DFT results

amorphous InGaZnO4, O atom (neighbours Ga at 1.81 Å (which has 4 O), Zn at 1.92 Å (4 O), Zn at 2.04 Å (5 O); 2.57 Å from the defect) at interstitial H (charge 0; as H on metal; nearest metals Zn at 1.7 Å, In at 2.2 Å, Ga at 2.7 Å, Ga at 3.1 Å and Ga at 3.2 Å)
functional: LAK on r2SCAN geometries
remark: a learned potential made the glass; the structure isn't a minimum in HSE06; this form is never the stable one in HSE06
Fermi contact coupling A_iso of ¹⁷O: -20.2 MHz
principal value of A(¹⁷O) with the smallest magnitude: 1.8 MHz
principal ¹⁷O hyperfine coupling constant of intermediate magnitude: 2.2 MHz
¹⁷O hyperfine tensor eigenvalue of greatest magnitude: -64.7 MHz